Simulation summary

Crystal & Case & Method & Remark & Result \\
\hline
Si–N bond cleavage in Si(NH2)3-NHSiH3 (a silicon nitride cluster model) by HF2⁻ with NH4⁺ in aqueous solution & with 3 extra water molecules treated explicitly, 1 mol L⁻¹ preassembled etchant, via an associative pathway & ωB97M-V/C-PCM//B3LYP-D4 & this method missed its lab check; probably overstates the barrier, as another protonated group would leave first; ωB97M-V's Si-N barriers are far below those from measured etch rates & Gibbs energy barrier at 25 °C (largest rise from the reactants or any minimum reached first, even off the path) 43.6 kJ/mol; log10 of the Eyring rate per bond in s⁻¹ (25 °C, 1 mol/L of preassociated etchant) 5.1 \\
breaking of the Ga–O bond in the [Ga(OH)3-OSi(OH)3]⁻ cluster model of gallium silicate by aqueous HF2⁻ & 3 addl. explicit H2O, 1 M etchant, alt. path (not lowest found), ligand association at the metal first & ωB97M-V/C-PCM//B3LYP-D4 & this method missed its lab check; continuum solvation is poor at so high a charge; the metal has fewer neighbors than in many solids, so may react far more easily than its film; the metal may hold too few waters; ωB97M-V's barriers on metals are below measured ones; forms with a further bridge, which can be much lower, were left out & Gibbs energy barrier at 25 °C (largest rise from the reactants or any minimum reached first) 39.9 kJ/mol \\